PtNiSi (F-43m), (110) surface, 9.7 Å film; PET-OMat-S (machine-learned potential); E_surf: 1.47 J/m^2
HfO2 (P42/nmc), (100) surface, 10.7 Å film; DFT (PBE); conduction band minimum below the vacuum level: 1.91 eV [observed: HfO2 (phase not stated): electron affinity 2.5 eV]
PtPd2Cs2Se4 (Fmmm); r2SCAN meta-GGA; average distance from Pt to its 4 nearest neighbors: 2.469 angstrom
B2CSe (R3m), sheet, 3 layers; rev-vdW-DF2 (remark: doubtful: the gap is so narrow that the bands may be inverted); electron effective mass m*: 1.00 m0
RhRu2 (C2/c), (001) facet, 4.2 Å thick; DFT (PBE); DOS within ~0.2 eV of E_F: 1.334 states/eV per atom
AlAg (P-6m2), Si_Al, biaxial ε_∥ = -0.8% on (0001), 12.5% Si; DFT-LDA; DOS within ~0.4 eV of E_F: 0.269 states/eV per atom
BiIn2Ag3O6 (C2/m); r2SCAN meta-GGA; V/N: 15.8 A^3/atom
Ni2PtCoFe4 (P4/mmm), B_Ni (next to 8 Fe and 4 Pt), 1 out of 8; DFT (PBEsol); substitution energy: 1.02 eV
lautite (CuAsS), (100) facet, 22.5 Å thick; r2SCAN meta-GGA; E_surf: 0.46 J/m^2
AlGaAsSb (R3m), neutral Al_As, 28-atom simulation cell; PW91 (remark: doubtful); net spin magnetic moment per cell: 0.001 μB
ScInO3 (C2/m); PET-OMat-S (machine-learned potential); V/N: 13.1 A^3/atom
HgCd2Mg2S5 (R3m), (11-20) facet, 4.1 Å thick; DFT (PBEsol); conduction band minimum below the vacuum level: 3.78 eV
FeMnGe2 (P21), (100) facet, 4.6 Å thick; DFT-LDA (remark: doubtful: it includes the strain energy of another functional's geometry); E_surf: 1.60 J/m^2
Ti2Pt2GeSi (R3m), (11-20) surface, 10.4 Å film; optB86b-vdW (remark: doubtful: the gap is so narrow that the bands may be crossed or inverted); computed energy band gap: 0.14 eV
Nb2CAl (R-3m), N_C, 1 out of 7; PET-OMat-S (machine-learned potential); substitution energy: -0.73 eV
CaZrNP (R3m), (11-20) surface, 5.3 Å film; DFT (PBE); mean NN distance: 2.267 angstrom; slab thickness between the outermost nuclei: 5.007 angstrom; minimum interatomic distance: 2.061 angstrom
Pb5Se3Te2 (C2/m), (100) facet, 12.7 Å thick; rSCAN; ionization potential (IP): 5.01 eV
NiCo2S4 (I41/amd), Au substituting for Ni, 1 in 4; DFT (PBEsol); substitution energy: 1.38 eV
Cs2PdCl6 (cesium hexachloropalladate) (Fm-3m); LDA+SOC; electron effective mass m*: 0.82 m0
LaSO (Cmce), (110) facet, 8.0 Å thick; r²SCAN+D3(BJ); ionization potential (IP): 3.92 eV
SiGe (P1); LAK; computed width of the largest electronic gap close to E_F: 0.350 eV; computed E_LUMO − E_HOMO: 0.350 eV [observed: Si0.5Ge0.5 (alloy, amorphous): optical gap 1.45 eV (film, hydrogenated a-Si,Ge:H, about 50 at.% Ge, glow discharge, Tauc plot)]
HfS2 (hafnium(IV) sulfide), 2D form; DFT (PBE); ionization potential (IP): 6.40 eV
Pb3CdTe4 (R-3m), (11-20) surface, 6.7 Å film; DFT (PBEsol); ionization potential (IP): 4.65 eV
As (arsenic) (Cmce), 2D form, 3-layer-thick film; r2SCAN meta-GGA; DOS within ~0.2 eV of E_F: 0.051 states/eV per atom